We ran PBEsol on the Si(Al) defect in Al1 Cu4 Sc1 (F-43m) (1 out of 4) and found that its DOS near EF (about ±0.4 eV) is 0.281 states/eV per atom.

We ran MVS on SrCu2Sn2 (P-1) and found that its DOS near EF (about ±0.4 eV) is 0.351 states/eV per atom.

We ran PBEsol on Ni2 Pt4 Ti5 Zr1 (Pm) and found that its DOS near EF (about ±0.4 eV) is 0.814 states/eV per atom.

We ran HSE06 on the Pt(Ag) defect in Ag1 Al4 Cu3 La2 (P-4m2) (1 out of 4) and found that its DOS near EF (about ±0.4 eV) is 0.524 states/eV per atom.

When the Nb(Ti) defect in Ge2 P1 Ti3 Zr3 (P-62m) (1 out of 9) is calculated with PBEsol, the DOS near EF (about ±0.4 eV) is 0.520 states/eV per atom.

We ran r2SCAN+D3(BJ) on the V(In)[0] defect (13-fold site) in Ag4 Cu1 In1 (Cm) (supercell of 36 atoms) and found that its DOS near EF (about ±0.4 eV) is 0.273 states/eV per atom.

When the Sn(P) defect in Ba1 Nb1 O8 P2 (P-3m1) (1 out of 6) is calculated with r2SCAN, the DOS near EF (about ±0.4 eV) is 0.005 states/eV per atom.

We ran r2SCAN on Ba1 Pd1 Si1 (P2_13) and found that its DOS near EF (about ±0.4 eV) is 0.310 states/eV per atom.

When Ba2 Bi4 Ca1 Pd3 (P-4m2) is calculated with HSE06, the DOS near EF (about ±0.4 eV) is 0.403 states/eV per atom.

When the Te(i)[0] defect in Hf4 In1 Te8 (R-3m) (supercell of 52 atoms) is calculated with optB88-vdW, the DOS near EF (about ±0.4 eV) is 0.359 states/eV per atom.

We ran r2SCAN+rVV10 on the S(As) defect in Al1 As1 In3 N3 (P3m1) (1 out of 4) and found that its DOS near EF (about ±0.4 eV) is 0.048 states/eV per atom.

When the Mg(Ba)[0] defect in Al1 Ba2 Mg3 (R-3m) (supercell of 24 atoms) is calculated with r2SCAN, the DOS near EF (about ±0.4 eV) is 0.703 states/eV per atom.

When the S(O) defect (next to 1 Ir) in Ir1 La2 O5 (I-4) (1 out of 20) is calculated with r2SCAN, the DOS near EF (about ±0.4 eV) is 0.191 states/eV per atom, the cell spin magnetic moment is 0.000 Bohr magnetons and the maximum local spin moment is 1.264 Bohr magnetons.

When Al4 Co6 Mo1 Ti1 (I4/mmm) is calculated with PBEsol, the DOS near EF (about ±0.4 eV) is 0.677 states/eV per atom and the enthalpy of mixing ΔH_mix from the P4/mmm end members MoCo3Al2 and TiCo3Al2 is 32.16 meV per atom.

We ran WC on In substituting for Pd (site 1 of 5) in CrPd14Ag (P4/mmm) (1 in 28) and found that its DOS near EF (about ±0.4 eV) is 1.270 states/eV per atom, its spin polarisation in the vicinity of the Fermi level is 18.13 % and its maximum local spin moment is 2.923 Bohr magnetons.

We ran PBEsol on La1 Mg4 Sr1 (F-43m) and found that its DOS near EF (about ±0.4 eV) is 0.845 states/eV per atom.